compound & space group & case & functional & result \\
\hline
NbMnRuIr & F-43m, #216 & neutral iridium on the manganese site, simulation box of 32 atoms & PBEsol & N(E) within ~0.4 eV of E_F 0.642 states/eV per atom; spin polarization ratio near the Fermi energy 18.90 %; net magnetic moment of the simulation cell (spin only) 31.87 μB; largest atomic spin magnetic moment 3.631 μB \\
Hf2Zr5NbN8 & P2/m, #10 & - & LDA & N(E) within ~0.4 eV of E_F 0.318 states/eV per atom \\
Hf2Nb2TiC5 & R3m, #160 & tantalum incorporated on the titanium sublattice, site fraction 1/4 & r2SCAN+rVV10 & N(E) within ~0.4 eV of E_F 0.271 states/eV per atom \\
BaPdSnSi2 & I4mm, #107 & - & r2SCAN & N(E) within ~0.4 eV of E_F 0.330 states/eV per atom \\
Ga3Al3N5As & P3m1, #156 & neutral gallium vacancy (site 2 of 3), simulation box of 48 atoms & r2SCAN+SOC & N(E) within ~0.4 eV of E_F 0.073 states/eV per atom \\
hexagonal ZrO & - & scandium incorporated on the zirconium sublattice (6-fold site), 5.56% Sc doping & vdW-DF3-opt1 & N(E) within ~0.4 eV of E_F 0.106 states/eV per atom \\
Ca2GaAl2 & C2/m & neutral Al vacancy (4-fold site), 30-atom cell & HSE06 & N(E) within ~0.4 eV of E_F 0.388 states/eV per atom \\
HfNbCSn & P-3m1, #164 & - & PBEsol & N(E) within ~0.4 eV of E_F 0.381 states/eV per atom \\
Ta3Cr & Fm-3m, #225 & - & WC & N(E) within ~0.4 eV of E_F 1.230 states/eV per atom \\
MoPAs & C2/m, #12 & selenium incorporated on the phosphorus sublattice, site fraction 1/12 & r2SCAN & N(E) within ~0.4 eV of E_F 0.305 states/eV per atom \\
CrTiZrN3 & I4mm, #107 & neutral chromium on the zirconium site, simulation box of 30 atoms & PBEsol & N(E) within ~0.4 eV of E_F 0.380 states/eV per atom; spin polarization ratio near the Fermi energy -8.68 %; net magnetic moment of the simulation cell (spin only) 13.22 μB; largest atomic spin magnetic moment 2.171 μB \\
CaRh3Sn2 & P6mm, #183 & - & optB88-vdW & N(E) within ~0.4 eV of E_F 0.504 states/eV per atom \\